We ran LAK on r2SCAN geometries on an In atom (bonded to 5 O; 2.87 Å from the defect) at an O vacancy holding two H (charge +2; as one H on metal and a hydroxyl; the missing O was bonded to 1 In, 1 Ga and 2 Zn; nearest metals Zn at 1.7 Å, Ga at 2.0 Å, Zn at 2.1 Å, In at 3.0 Å and Ga at 3.4 Å) in amorphous InGaZnO_x (In/Ga/Zn molar ratio 3/1/2) (remark: such values missed their lab check, which had only other elements; a learned potential made the glass; includes a lasting rearrangement of the glass) and found that its quadrupole coupling C_Q of ¹¹⁵In is 173 MHz.
We ran PBEsol on HSE06 geometries on a substitutional As impurity at the N site in wurtzite AlN in P6$_{3}$mc (charge +2, spin 1, about Cs symmetry, nucleus: As with 4 Al at 2.31 to 2.49 Å, part of the defect and with the most spin) (remark: the isotropic part lacks core polarization; in a test radical the isotropic part was over 25% off the all-electron value) and found that its isotropic ⁷⁵As hyperfine coupling a is 42.0 MHz and its axial ⁷⁵As hyperfine coupling b (A∥ = a + 2b) is -90.4 MHz.